First-principles data

1. rhombohedral LaAlO3 (space group R-3c), W on La's site: DD-RSH-CAM distance from the W atom to its nearest neighbour, O (charge -1) 2.09 Å, displacement of the W atom from the lattice site (charge -1) 0.97 Å, distance from the W atom to its nearest neighbour, O (charge -2) 2.20 Å, displacement of the W atom from the lattice site (charge -2) 0.84 Å